Computed values

## WPt2Ni (I4/mmm)
PET-OMat-S (machine-learned potential) results
second-order elastic constant C44: 124.9 GPa
ν (Hill average): 0.335
longitudinal sound speed in the polycrystalline material: 4.612 km s⁻¹
v_t (polycrystal): 2.295 km s⁻¹
Debye temperature from elastic constants: 315.6 K

## La2 N2 Ni1 (I4/mmm, no. 139)
HSE06 results
second-order elastic constant C44: 37.01 GPa
ν (Hill average): 0.290
longitudinal sound speed in the polycrystalline material: 5.175 km s⁻¹
v_t (polycrystal): 2.814 km s⁻¹
Debye temperature from elastic constants: 363.8 K

## C6 Hf1 Sn2 Ti3 (P3m1, no. 156)
PET-MAD-S 1.6+D3(BJ) (machine-learned potential) results
second-order elastic constant C44: 53.46 GPa
ν (Hill average): 0.325
longitudinal sound speed in the polycrystalline material: 6.303 km s⁻¹
v_t (polycrystal): 3.207 km s⁻¹
Debye temperature from elastic constants: 440.3 K

## LaYCdZn (P4mm)
MACE-MPA-0 (machine-learned potential) results
second-order elastic constant C44: 33.18 GPa
ν (Hill average): 0.293
longitudinal sound speed in the polycrystalline material: 3.480 km s⁻¹
v_t (polycrystal): 1.881 km s⁻¹
Debye temperature from elastic constants: 209.6 K

## Bi2 O2 Se1 (I4/mmm, no. 139)
PET-OMAD-S (machine-learned potential) results
second-order elastic constant C44: 11.14 GPa
ν (Hill average): 0.339
longitudinal sound speed in the polycrystalline material: 3.589 km s⁻¹
v_t (polycrystal): 1.773 km s⁻¹
Debye temperature from elastic constants: 225.3 K
experiment: Poisson's ratio = 0.36, longitudinal speed of sound = 3541 m/s, or 3.541 km/s, transverse speed of sound = 1637 m/s

## B2 Ga2 In3 P7 (R3m, no. 160)
PBEsol results
second-order elastic constant C44: 41.22 GPa
ν (Hill average): 0.290
Vickers hardness predicted by an empirical model: 6.087 GPa
longitudinal sound speed in the polycrystalline material: 5.605 km s⁻¹
v_t (polycrystal): 3.049 km s⁻¹
Debye temperature from elastic constants: 374.6 K

## Ta4 V1 W1 (P4/mmm, no. 123)
PET-OMat-S (machine-learned potential) results
second-order elastic constant C44: 26.60 GPa
ν (Hill average): 0.412
longitudinal sound speed in the polycrystalline material: 3.958 km s⁻¹
v_t (polycrystal): 1.532 km s⁻¹
Debye temperature from elastic constants: 200.6 K

## Ge1 N4 Si1 Zn2 (I-4, no. 82)
PET-OMat-S (machine-learned potential) results
second-order elastic constant C44: 149.2 GPa
ν (Hill average): 0.246
longitudinal sound speed in the polycrystalline material: 7.672 km s⁻¹
v_t (polycrystal): 4.451 km s⁻¹
Debye temperature from elastic constants: 659.1 K

## Ni2 Si2 Zr1 (I4/mmm, no. 139), external pressure of 7.5 GPa
PET-OMAD-S (machine-learned potential) results
second-order elastic constant C44: 103.8 GPa
ν (Hill average): 0.333
longitudinal sound speed in the polycrystalline material: 6.635 km s⁻¹
v_t (polycrystal): 3.320 km s⁻¹
Debye temperature from elastic constants: 473.1 K

## Al6PAs5 (P3m1)
PET-MAD-S 1.6+D3(BJ) (machine-learned potential) results
second-order elastic constant C44: 33.17 GPa
ν (Hill average): 0.262
Vickers hardness predicted by an empirical model: 6.246 GPa
longitudinal sound speed in the polycrystalline material: 6.024 km s⁻¹
v_t (polycrystal): 3.420 km s⁻¹
Debye temperature from elastic constants: 402.8 K

## NaInTe2 (P-3m1)
PET-OMat-S (machine-learned potential) results
second-order elastic constant C44: 9.15 GPa
ν (Hill average): 0.332
longitudinal sound speed in the polycrystalline material: 2.810 km s⁻¹
v_t (polycrystal): 1.411 km s⁻¹
Debye temperature from elastic constants: 149.6 K

## Li1 Nb1 O6 Se1 (R3, no. 146)
PBEsol results
second-order elastic constant C44: 137.8 GPa
ν (Hill average): 0.168
longitudinal sound speed in the polycrystalline material: 7.497 km s⁻¹
v_t (polycrystal): 4.735 km s⁻¹
Debye temperature from elastic constants: 710.0 K

## CrP2 (P63/mmc)
PET-OMat-S (machine-learned potential) results
second-order elastic constant C44: 108.5 GPa
ν (Hill average): 0.267
longitudinal sound speed in the polycrystalline material: 7.110 km s⁻¹
v_t (polycrystal): 4.010 km s⁻¹
Debye temperature from elastic constants: 545.1 K

## Ge2 Ni1 Y1 (R-3m, no. 166)
PET-OMat-S (machine-learned potential) results
second-order elastic constant C44: 62.33 GPa
ν (Hill average): 0.293
longitudinal sound speed in the polycrystalline material: 4.861 km s⁻¹
v_t (polycrystal): 2.631 km s⁻¹
Debye temperature from elastic constants: 334.6 K

## Fe2 P2 Sr1 (I4/mmm, no. 139)
PET-OMAD-S (machine-learned potential) results
second-order elastic constant C44: 56.07 GPa
maximum zone-centre vibrational frequency of the computational cell: 420.6 cm-1
ν (Hill average): 0.236
longitudinal sound speed in the polycrystalline material: 5.505 km s⁻¹
v_t (polycrystal): 3.236 km s⁻¹
Debye temperature from elastic constants: 425.7 K

## Al1 Cu1 Hf1 Rh1 (F-43m, no. 216)
PBEsol results
second-order elastic constant C44: 55.11 GPa
intraband plasma frequency ω_p (isotropic average): 4.456 eV
direction-averaged ρλ: 11.20 10⁻¹⁶ Ω m²
ν (Hill average): 0.390
longitudinal sound speed in the polycrystalline material: 4.703 km s⁻¹
v_t (polycrystal): 2.000 km s⁻¹

## Pt4Cd (R-3m)
PET-OMAD-S (machine-learned potential) results
second-order elastic constant C44: 38.83 GPa
ν (Hill average): 0.398
longitudinal sound speed in the polycrystalline material: 3.853 km s⁻¹
v_t (polycrystal): 1.589 km s⁻¹
Debye temperature from elastic constants: 214.2 K

## C3 Nb3 Ta1 Ti2 (P3m1, no. 156)
PET-MAD-S 1.6 (machine-learned potential) results
second-order elastic constant C44: 25.48 GPa
ν (Hill average): 0.372
longitudinal sound speed in the polycrystalline material: 5.719 km s⁻¹
v_t (polycrystal): 2.578 km s⁻¹
Debye temperature from elastic constants: 361.5 K

## C1 Cu1 Hf2 (P63/mmc, no. 194)
SevenNet-l3i5 (machine-learned potential) results
second-order elastic constant C44: 69.81 GPa
ν (Hill average): 0.293
longitudinal sound speed in the polycrystalline material: 4.303 km s⁻¹
v_t (polycrystal): 2.328 km s⁻¹
Debye temperature from elastic constants: 308.2 K

## Ag1 Al1 Ge1 O4 (I-4, no. 82)
PET-OMAD-S (machine-learned potential) results
second-order elastic constant C44: 28.76 GPa
ν (Hill average): 0.355
longitudinal sound speed in the polycrystalline material: 4.876 km s⁻¹
v_t (polycrystal): 2.313 km s⁻¹
Debye temperature from elastic constants: 320.1 K

## Lu4S (R-3m)
MACE-MPA-0 (machine-learned potential) results
second-order elastic constant C44: 17.76 GPa
ν (Hill average): 0.325
longitudinal sound speed in the polycrystalline material: 3.053 km s⁻¹
v_t (polycrystal): 1.554 km s⁻¹
Debye temperature from elastic constants: 174.5 K

## Al1 Ir1 Ti1 Zn1 (F-43m, no. 216)
PBEsol results
second-order elastic constant C44: 118.9 GPa
ν (Hill average): 0.377

## As1 In1 O4 (I-4, no. 82)
SevenNet-0 (machine-learned potential) results
second-order elastic constant C44: 8.92 GPa
ν (Hill average): 0.232
longitudinal sound speed in the polycrystalline material: 2.415 km s⁻¹
v_t (polycrystal): 1.427 km s⁻¹
Debye temperature from elastic constants: 173.3 K

## CsKSeF6 (P312)
PET-MAD-S 1.6+D3(BJ) (machine-learned potential) results
second-order elastic constant C44: 7.26 GPa
ν (Hill average): 0.388
longitudinal sound speed in the polycrystalline material: 2.645 km s⁻¹
v_t (polycrystal): 1.133 km s⁻¹
Debye temperature from elastic constants: 135.8 K

## Sc1 Te1 Y1 (P4/nmm, no. 129)
MACE-MPA-0 (machine-learned potential) results
second-order elastic constant C44: 41.06 GPa
ν (Hill average): 0.291
longitudinal sound speed in the polycrystalline material: 4.421 km s⁻¹
v_t (polycrystal): 2.401 km s⁻¹
Debye temperature from elastic constants: 272.6 K

## ZnY2ScC (P4/mmm)
PET-MAD-S 1.6 (machine-learned potential) results
second-order elastic constant C44: 49.46 GPa
ν (Hill average): 0.228
longitudinal sound speed in the polycrystalline material: 5.724 km s⁻¹
v_t (polycrystal): 3.397 km s⁻¹
Debye temperature from elastic constants: 402.8 K

## Ag1 Cu1 (P-6m2, no. 187)
EAM (force field) results
second-order elastic constant C44: 30.32 GPa
ν (Hill average): 0.366
longitudinal sound speed in the polycrystalline material: 4.064 km s⁻¹
v_t (polycrystal): 1.866 km s⁻¹
Debye temperature from elastic constants: 254.2 K

## Rb2CaMgAs2 (P-4m2)
PET-OMat-S (machine-learned potential) results
second-order elastic constant C44: 9.43 GPa
ν (Hill average): 0.235
longitudinal sound speed in the polycrystalline material: 3.505 km s⁻¹
v_t (polycrystal): 2.062 km s⁻¹
Debye temperature from elastic constants: 213.2 K

## Au2 Ir1 Zn3 (P4/mmm, no. 123)
MACE-MPA-0 (machine-learned potential) results
second-order elastic constant C44: 50.63 GPa
ν (Hill average): 0.392
longitudinal sound speed in the polycrystalline material: 3.576 km s⁻¹
v_t (polycrystal): 1.506 km s⁻¹
Debye temperature from elastic constants: 203.9 K

## Co1 Ge2 Hf1 (P4/nmm, no. 129)
PET-OMat-S (machine-learned potential) results
second-order elastic constant C44: 94.53 GPa
ν (Hill average): 0.256
longitudinal sound speed in the polycrystalline material: 4.833 km s⁻¹
v_t (polycrystal): 2.768 km s⁻¹
Debye temperature from elastic constants: 364.1 K

## BeSiP2 (I-42d)
PET-OMAD-S (machine-learned potential) results
second-order elastic constant C44: 78.41 GPa
maximum zone-centre vibrational frequency of the computational cell: 601.4 cm-1
ν (Hill average): 0.227
longitudinal sound speed in the polycrystalline material: 8.421 km s⁻¹
v_t (polycrystal): 5.006 km s⁻¹
Debye temperature from elastic constants: 648.3 K

## Cd1 Cu4 S4 Se1 (R3m, no. 160)
PET-MAD-S 1.6 (machine-learned potential) results
second-order elastic constant C44: 14.82 GPa
ν (Hill average): 0.400
longitudinal sound speed in the polycrystalline material: 4.498 km s⁻¹
v_t (polycrystal): 1.837 km s⁻¹
Debye temperature from elastic constants: 231.8 K